Calculations on CH3NC(CH3)NCH2 on Ni/Si-terminated NiSi(111) with rev-vdW-DF2 (remark: this method missed its lab check) yield an adsorbate binding energy (negative = attractive) of -3.27 eV and an energy of formation from CH4(g), NH3(g) and H2(g) of 2.87 eV.